First-principles data

formula & space group & system & method & remark & result \\
\hline
HfO2/SiO2 (IL)/Si(001) & - & Hf atom (bonded to 6 O at 1.98 to 2.44 Å; 2.5 Å from the defect's centre; 1.3 Å into the amorphous HfO2 from the SiO2/HfO2 interface nearest the channel's upper face) at an O vacancy (charge 0; 0.1 Å into the amorphous HfO2 from the SiO2/HfO2 interface nearest the channel's upper face) in a stack & HSE06 ΔSCF & atoms' shifts narrowly missed their lab check; one small model of the interface; includes a wider rearrangement of the stack; atoms move off their sites; a final state kept from drawing electrons into an empty level; the frozen core made Hf's shifts 21% too large in test molecules & ΔEB(Hf 4f) referenced to the average line position inside the a-HfO2 layer without the defect 0.30 eV \\
monoclinic HfO2 & P21/c & complex of a N substitutional on O and Cu at an interstitial site, charge +2, on the O site with 3 Hf at 2.04 to 2.14 Å, atom: Hf with 6 O at 2.04 to 2.22 Å, 1 N at 2.16 Å and 1 Cu at 2.56 Å, 2.2 Å from the defect & r²SCAN ΔSCF & such values missed their lab check, which had only other elements; the frozen core may make Hf's shifts 10 to 20% too large & Hf 4f core-level shift relative to the perfect crystal 0.12 eV; initial-state Hf 4f binding-energy shift with respect to the pristine crystal 0.23 eV; ΔEB(Hf 4f) due to final-state effects (vs. the pristine host) -0.11 eV \\